An O atom (bonded to 1 In, 1 Ga and 1 Zn; 2.38 Å from the defect) at an O vacancy (charge 0; the missing O was bonded to 2 In and 2 Ga; nearest metals Ga at 1.7 Å, In at 1.8 Å, In at 2.4 Å, Ga at 2.5 Å and In at 3.3 Å) in low-density non-crystalline InGaZnO4 (mass density 5.53 g/cm³) was studied in r2SCAN (remark: such values missed their lab check; a learned potential made the glass), where its ¹⁷O C_Q equals 5.63 MHz and its asymmetry ηQ of the quadrupole coupling tensor equals 0.66.
A C atom (in C2H5Ga; bonded to 3 H and C) of the adsorbed product of the step O-H* + O-GaEt2* → (O)2GaEt* + C2H6 (earlier: GaEt3 binds at O-H and loses Et as C2H6) on OH-terminated amorphous SiO2 (4.1 OH nm⁻²) (coverage 0.69 × 10¹⁴ cm⁻²) was studied in PBEsol ΔSCF on r2SCAN+rVV10 geometries (remark: its lab check passed, but had no case like this; one small patch, and a learned potential made the glass; the surface is metastable, as it has a lower form; the product may have lower forms), where its EB(C 1s) (adsorbate-free surface E_vac = 0, calibrated to one experimental line) equals 290.48 eV.